Calculated properties

AlB2N2P (Imm2, No. 44), (1 0 0) slab, 4.0 Å thick by DFT-r2SCAN => DOS within ~0.2 eV of E_F 0.214 states/eV per atom
C2GeRe4SiY2 (Amm2, No. 38) by MS2 (remark: doubtful: it includes the strain energy of another functional's geometry) => enthalpy of formation -0.3 eV per atom
MoW2 (I4/mmm, No. 139), (0 0 1) slab, 14.2 Å thick by DFT-PBE => WF 3.4 eV
CdS (P6_3/mmc, No. 194), (10-10) slab, 13.2 Å thick by DFT-PBEsol => ionisation energy 5.8 eV; vs observed: CdS (P63mc): ionisation energy = 7.21 eV
C54 TiSi2 (Fddd), (010) surface, 10.2 Å film by DFT (LDA) => DOS within ~0.2 eV of E_F 0.535 states/eV per atom
Mg2O3Zn (I4/mmm, No. 139) by rigid-ion Morse (force field) => volume per atom 9 Å³ per atom
CdP2S6Zn (C2, No. 5), nanosheet, 1L by DFT-HSE06 => electron affinity (EA) 3.5 eV
MoTi (Cmmm, No. 65) by SevenNet-0 (machine-learned potential) => enthalpy of formation -0.3 eV per atom
Ga5P3As2 (R3m), (11-20) surface, 7.9 Å film by PBE0 => electron affinity (EA) 3.5 eV
B1 ClLi, Se_Cl, 1 out of 27 by DFT-r2SCAN => total spin moment per cell 1 Bohr magnetons, max. atomic spin moment m_s 0.460 Bohr magnetons
MnP-type NiSi (Pnma), (100) surface, 10.2 Å film by DFT-PBE => surface energy 2.2 J/m^2
SnGeSe2 (Pm) by PET-OMat-S (machine-learned potential) => volume per atom 27 Å³ per atom
Mo2SSe3 (Cm) by PET-MAD-S 1.6+D3(BJ) (machine-learned potential) => volume per atom 20 Å³ per atom
alpha-cristobalite-like CO2, (0 0 1) slab, 9.9 Å thick by DFT-PBE => average nearest-neighbor distance 1.339 Å, film thickness measured between the outermost atomic centers 9.957 Å, minimum interatomic distance 1.185 Å
CGeSi2 (Pmn2_1, No. 31), (1 0 0) slab, 8.1 Å thick by DFT-PBEsol => ionisation energy 4.9 eV
NTa, slab cut parallel to the (11-20) plane, thickness ~9 Å, W replacing the outermost Ta atoms by DFT-HSE06 (remark: doubtful: this k-mesh is coarse for a metal) => WF 4.8 eV
C2SiZr (R3m, No. 160), (11-20) slab, 8.2 Å thick by DFT-PBEsol => computed lowest direct band-gap energy E_dir 0.813 eV
chalcopyrite CuInS2 (I-42d, No. 122), (1 1 0) slab, 3.9 Å thick by DFT-HSE06 => ionisation energy 6.0 eV; vs observed: CuInS2 (I-42d): ionisation energy = 5.05 eV
InN12Sc2Y9 (C2/m, No. 12) by DFT-PBEsol => computed E_gap 0.4 eV
In3AsP2 (Cc) by DFT-PBEsol (remark: doubtful: the gap is so narrow that the bands may be inverted) => m_e* 0.02 m_e
In3As2Sb (P3m1), (11-20) surface, 6.6 Å film by DFT-PBEsol => average nearest-neighbor distance 2.665 Å, film thickness measured between the outermost atomic centers 5.237 Å, minimum interatomic distance 2.618 Å
Mg2Zn (P-62m, No. 189), (10-10) slab, 18.5 Å thick by WC => DOS within ~0.2 eV of E_F 0.334 states/eV per atom
PbSe (Cmcm, No. 63), Te_Se, 1 out of 12 by HSE06@PBE => computed maximum bandgap in the neighbourhood of the Fermi energy 1.142 eV, computed E_LUMO − E_HOMO 1.142 eV; vs observed: undoped PbSe (phase not stated): band gap = 0.26 eV (direct, at L point)
D011 Al3Ni by DFT-PBE => DOS within ~0.4 eV of E_F 0.283 states/eV per atom